First-principles data

| formula | symmetry | case | theory | remark | result |
|---|---|---|---|---|---|
| (100)-oriented GaAl surface | Aem2 | film thickness 18.3 Å | PET-OMat-S (machine-learned potential) | - | surface energy 0.6 J m-2 |
| (10-10)-oriented RhCo2 surface | P-3m1 | film thickness 11.3 Å | DFT (PBEsol) | - | E_vac − E_F 4.4 eV |
| theta-TaN | P-6m2 | neutral N vacancy, 36-atom cell, Ta-rich | BLYP | doubtful: it includes the strain energy of another functional's geometry | formation enthalpy 2.3 eV |
| L12 PtAu3 | Pm-3m | neutral Au_i center, supercell of 32 atoms, under platinum-rich conditions | PET-OMAD-S (machine-learned potential) | - | formation enthalpy 4.8 eV |
| (11-20)-oriented ZnSnCTe surface | R3m | film thickness 7.6 Å | DFT (PBEsol) | - | theoretical minimum direct band gap 0.666 eV |
| (010)-oriented PdNi3 surface | P21/m | film thickness 3.6 Å | SevenNet-l3i5 (machine-learned potential) | - | surface energy 1.7 J m-2 |
| HfTiN2 | Pmmn | Zr substituting for Ti, 1 in 8 | DFT (PBE) | - | N(E) within ~0.4 eV of E_F 0.340 states/eV per atom |
| (11-20)-oriented MgZnO2 surface | P3m1 | film thickness 9.8 Å | DFT (LDA) | doubtful: it includes the strain energy of another functional's geometry | surface energy 1.4 J m-2 |